Calculations on a C vacancy adjacent to S replacing C in 4H-silicon carbide (in its lowest form at each charge) with DFT-HSE06 (remark: a charge isn't stable at this strain; not checked against measurements) yield a formation energy at +2% (001) biaxial strain relative to the unstrained crystal, charge state +1, Fermi level at the valence band maximum of -48 meV.